DFT results

Task: estimate the PBE result for Heusler LiAg<sub>2</sub>Sn (remark: doubtful: it includes the strain energy of another functional's geometry).
Answer: enthalpy of formation -0.20 eV per atom

Task: estimate the MACE-MPA-0 (machine-learned potential) result for PdPtSiGe [Pmc2<sub>1</sub>].
Answer: enthalpy of formation -0.54 eV per atom

Task: estimate the revPBE+D3(BJ) result for BaSr<sub>3</sub>Si<sub>4</sub>N<sub>8</sub> [Cm] (remark: doubtful: it includes the strain energy of another functional's geometry).
Answer: enthalpy of formation -1.33 eV per atom

Q: What does LDA give for Al<sub>2</sub>B<sub>2</sub>PN<sub>3</sub> [P-6m2] (remark: doubtful: it includes the strain energy of another functional's geometry)?
A: The enthalpy of formation is 0.79 eV per atom.

As measured, TiN (Fm-3m) has a formation enthalpy of -80 kcal/mol (298 K).
Q: What does rev-vdW-DF2 give for rock salt TiN [Fm-3m] (remark: doubtful: it includes the strain energy of another functional's geometry)?
A: The enthalpy of formation is -1.92 eV per atom.

Task: estimate the LDA result for ScAlO<sub>3</sub> [R32].
Answer: enthalpy of formation -3.64 eV per atom

Task: estimate the PW91 result for CoNi<sub>2</sub>Si<sub>6</sub> [Immm].
Answer: enthalpy of formation -0.40 eV per atom

Task: estimate the LDA result for AlNbN<sub>2</sub> [R-3m].
Answer: enthalpy of formation -1.48 eV per atom

Task: estimate the PBEsol result for Bi<sub>3</sub>SbSe<sub>3</sub>Te<sub>3</sub> [Cm].
Answer: enthalpy of formation -0.26 eV per atom

Q: What does PET-OMat-S (machine-learned potential) give for ordered HgSe<sub>0.5</sub>Te<sub>0.5</sub> [P3m1]?
A: The enthalpy of formation is -0.16 eV per atom.

Task: estimate the PET-OMat-S (machine-learned potential) result for Sc<sub>3</sub>B<sub>5</sub>P<sub>8</sub> [Pm].
Answer: enthalpy of formation -0.40 eV per atom

Experimentally, Na2SO4 (Fddd) has a formation enthalpy of -1387.1 kJ/mol (298.15 K).
Task: estimate the PBEsol result for thenardite (Na2SO4) [Fddd].
Answer: enthalpy of formation -1.89 eV per atom

Q: What does PBE+D3(BJ) give for Hf3S4Se2 [C2/m]?
A: The enthalpy of formation is -1.57 eV per atom.

Task: estimate the LDA result for InGa<sub>2</sub>AlP<sub>4</sub> [Pm].
Answer: enthalpy of formation -0.41 eV per atom

Q: What does r²SCAN+D3(BJ) give for AlGaO<sub>3</sub> [Cm] (remark: doubtful: it includes the strain energy of another functional's geometry)?
A: The enthalpy of formation is -2.75 eV per atom.

Q: What does PBEsol give for Sb3N5 [Cmcm] (remark: doubtful)?
A: The enthalpy of formation is 0.49 eV per atom.

Task: estimate the PBE result for CoAgCu2 [P4/mmm].
Answer: enthalpy of formation 0.18 eV per atom

Q: What does AM05 give for Pt4NiPd3Si8 [Pm] (remark: doubtful: it includes the strain energy of another functional's geometry)?
A: The enthalpy of formation is -0.69 eV per atom.

Task: estimate the PET-MAD-S 1.6 (machine-learned potential) result for La2Y2N3F3 [Pm].
Answer: enthalpy of formation -2.75 eV per atom

Task: estimate the r²SCAN+D3(BJ) result for BiSbSTe2 [R3m] (remark: doubtful: it includes the strain energy of another functional's geometry).
Answer: enthalpy of formation -0.21 eV per atom

Q: What does r²SCAN+D3(BJ) give for a 2D form of WMoSSe<sub>3</sub> [Pmn2<sub>1</sub>] (1 monolayer)?
A: The enthalpy of formation is -0.69 eV per atom.

Q: What does PBEsol give for BaSeS [Cc]?
A: The enthalpy of formation is -1.42 eV per atom.

Q: What does PBE+D3(BJ) give for a 2D form of SO<sub>6</sub>I<sub>2</sub> [C2/c] (1 monolayer) (remark: doubtful)?
A: The enthalpy of formation is -0.80 eV per atom.

Q: What does PBEsol give for ordered W<sub>0.5</sub>Mo<sub>0.5</sub>Si<sub>2</sub> [C2/m]?
A: The enthalpy of formation is -0.53 eV per atom.